CuSn2As3 in Cc, (100) surface / r²SCAN / surface energy γ 0.7 J m⁻²
(100)-oriented orthorhombic MnPd4 surface in No. 65 / r²SCAN / surface energy γ 1.8 J m⁻²